First-principles data

[r2SCAN+D3(BJ)-ATM] hexagonal NaPt₃B (space group P6/mmm): density of states within about 0.4 eV of the Fermi level = 0.270 states/eV per atom
[DFT-LDA] (110)-oriented orthorhombic CoNi₃B₂ surface (space group Fmm2), 7.3 Å slab: work function = 4.88 eV
[PET-MAD-S 1.6 (machine-learned potential)] (10-10)-oriented trigonal AlIn₂Ga₃As₆ surface (space group P31m), 12.3 Å slab: surface energy = 0.53 J/m²
[GGA-PBEsol] IrRh₅, (100)-cut slab, film thickness ~13 Å, {111}-oriented with respect to the parent cubic axes, Cu in place of the outermost Rh: work function = 4.99 eV